Pb₂FeH₆ (Fm3̄m) by PBEsol -> lowest optical phonon at the zone centre (negative if imaginary) 69.53 cm⁻¹, onset of strong absorption (10 per μm) 2.243 eV, reflectance at 589 nm 34.15 %, refractive index at 589 nm 3.772, extinction coefficient at 589 nm 0.375, refractive index at 193 nm 1.110
CdMg₄S₃Te₂ (Imm2) by PET-OMAD-S (machine-learned potential) -> lowest optical phonon at the zone centre (negative if imaginary) 32.27 cm⁻¹
Ta₂W₃Ti₂ (R3̄m) by PBEsol -> lowest optical phonon at the zone centre (negative if imaginary) 98.74 cm⁻¹
Sr₂Sn₂Bi (Cmmm) by PBEsol -> lowest optical phonon at the zone centre (negative if imaginary) 17.75 cm⁻¹
LaPd2Al2 (P4/nmm), +1.5% biaxial strain in the (001) plane, other dimensions held by PBEsol -> lowest optical phonon at the zone centre (negative if imaginary) 48.11 cm⁻¹
Fe₂Co₄AlZn (P4/nmm) by SevenNet-l3i5 (machine-learned potential) -> lowest optical phonon at the zone centre (negative if imaginary) 86.30 cm⁻¹
CoPt₅ (Cmmm) by PET-OMat-S (machine-learned potential) -> lowest optical phonon at the zone centre (negative if imaginary) 91.69 cm⁻¹
NaPbLaBr₆ (P3) by PET-MAD-S 1.6 (machine-learned potential) -> lowest optical phonon at the zone centre (negative if imaginary) 29.54 cm⁻¹
Ba₂HfO₄ (I4/mmm), +1% biaxial strain in the (110) plane by PBEsol -> lowest optical phonon at the zone centre (negative if imaginary) 74.73 cm⁻¹, mean electronic relative permittivity 4.433, long-wavelength refractive index (mean over directions) 2.105
Cs₂MnBr₄ (I4/mmm) by MACE-MPA-0 (machine-learned potential) (remark: not the ground state) -> lowest optical phonon at the zone centre (negative if imaginary) 23.35 cm⁻¹
MnPt₇ (I4/mmm) by PET-OMat-S (machine-learned potential) -> lowest optical phonon at the zone centre (negative if imaginary) 71.31 cm⁻¹
LuScCu₂O₂Se₂ (P4mm) by SevenNet-0+D3(BJ) (machine-learned potential) -> lowest optical phonon at the zone centre (negative if imaginary) 44.50 cm⁻¹
HgZnSSe (R3m), +3% biaxial strain in the (0001) plane, other dimensions held by LDA -> lowest optical phonon at the zone centre (negative if imaginary) 39.10 cm⁻¹
Sr₂Bi₂O₂S₃ (C2/m) by MACE-MPA-0 (machine-learned potential) -> lowest optical phonon at the zone centre (negative if imaginary) 48.83 cm⁻¹
Ta3Ni4 (I4/mmm) by EAM (force field) (remark: doubtful: it relaxed to a cell whose proportions differ from the given one's by over 8%) -> lowest optical phonon at the zone centre (negative if imaginary) 57.75 cm⁻¹
SrCaSiO₄ (Cmcm) by MACE-MPA-0 (machine-learned potential) -> lowest optical phonon at the zone centre (negative if imaginary) 136.4 cm⁻¹
SiGe (P-6m2) by PBEsol -> lowest optical phonon at the zone centre (negative if imaginary) 60.21 cm⁻¹
Mg₂Fe₃In (R3̄m) by PET-OMat-S (machine-learned potential) -> lowest optical phonon at the zone centre (negative if imaginary) 94.92 cm⁻¹
PbCd₂S₃ (P3m1) by MACE-MPA-0 (machine-learned potential) -> lowest optical phonon at the zone centre (negative if imaginary) 10.09 cm⁻¹
CsNa₂Cl₃ (P3̄m1) by PBEsol -> lowest optical phonon at the zone centre (negative if imaginary) 59.56 cm⁻¹, mean electronic relative permittivity 2.647, long-wavelength refractive index (mean over directions) 1.627, birefringence (extraordinary less ordinary index) 0.022
ZnIn₂Se₄ (P4̄2m) by HSE06 -> lowest optical phonon at the zone centre (negative if imaginary) 59.32 cm⁻¹
RbKNaSb (P6₃mc) by SOGGA -> lowest optical phonon at the zone centre (negative if imaginary) 37.46 cm⁻¹
Pb₃HgSe₄ (P1) by PET-OMAD-S (machine-learned potential) -> lowest optical phonon at the zone centre (negative if imaginary) 11.85 cm⁻¹
In₂Zr₂Se₃S₃ (Pm) by MACE-MPA-0 (machine-learned potential) -> lowest optical phonon at the zone centre (negative if imaginary) 28.42 cm⁻¹
CsMgBiBr₆ (P3̄1c) by PET-MAD-S 1.6 (machine-learned potential) -> lowest optical phonon at the zone centre (negative if imaginary) 17.68 cm⁻¹
Sr2Mg2ZnAu3Al4 (Cm) by SevenNet-l3i5 (machine-learned potential) -> lowest optical phonon at the zone centre (negative if imaginary) 36.84 cm⁻¹
LaTiNi (Pnma) by PBEsol -> lowest optical phonon at the zone centre (negative if imaginary) 38.47 cm⁻¹
Ag₂AlInO₄ (P2/m) by SevenNet-0 (machine-learned potential) -> lowest optical phonon at the zone centre (negative if imaginary) 65.41 cm⁻¹
Fe₂Ni₃Pd₄ (C2/m) by PET-OMat-S (machine-learned potential) -> lowest optical phonon at the zone centre (negative if imaginary) 92.11 cm⁻¹
Sc₂PSbO₈ (Cmmm) by PBEsol -> lowest optical phonon at the zone centre (negative if imaginary) 116.2 cm⁻¹
Hf₅FeAg₄ (P4/mmm) by MACE-MPA-0 (machine-learned potential) -> lowest optical phonon at the zone centre (negative if imaginary) 29.70 cm⁻¹
KBaP (F4̄3m) by PBEsol -> lowest optical phonon at the zone centre (negative if imaginary) 116.8 cm⁻¹, birefringence (extraordinary less ordinary index) 0.000